Computed values

Lu2BeZrO6 [Cmc21] / HSE06 / calculated band gap: 5.75 eV
half-Heusler LiMgSb [F-43m] / HSE06 / calculated least direct gap: 2.49 eV / density: 3.50 g/cm³
AgPdCrF6 [F-43m] / r²SCAN+U / energy of formation: -2.04 eV per atom
BaCdSb [C2/m] / r2SCAN / density: 6.25 g/cm³ / energy above competing phases: 26 meV/atom / cohesive energy: 2.77 eV/atom
LuTiSi [P4/nmm] / r2SCAN / net moment: 0.17 μB per atom
TaIr5BeP [P4/mmm] / r2SCAN / energy of formation: -0.61 eV per atom
LiPb3 [Pm-3m] / r2SCAN / density: 9.35 g/cm³ / energy above competing phases: 14 meV/atom / cohesive energy: 2.65 eV/atom / states at Fermi level: 0.57 per eV per atom
NaSiO2(OH) [P1] / r²SCAN+rVV10 / energy of formation: -2.32 eV per atom
Zn2Hf3Ta2O13 [P1] / HSE06 / calculated least direct gap: 5.12 eV / density: 9.39 g/cm³ / energy above competing phases: 82 meV/atom
Cs4BiMgCl3 [P4/nmm] / r²SCAN+rVV10 / net moment: 0.00 μB per atom
CH4O2Se [P-1] / r²SCAN+rVV10 / net moment: 0.00 μB per atom
Cs3Co2O5 [Ama2] / r²SCAN+rVV10 / largest atomic moment: 2.77 μB / magnetisation: 0.06 T / lead of parallel spins over the best other order: -344 meV per magnetic atom
HoWC2 [Pnma] / PBE (remark: 4f moments left out) / net moment: 0.00 μB per atom
BaIClF [I4/mmm] / r2SCAN / net moment: 0.00 μB per atom
antiperovskite Y3AlC / r²SCAN+rVV10 / volume: 23.2 Å³ per atom
La2MgZrO6 [R-3] / HSE06 / calculated least direct gap: 6.08 eV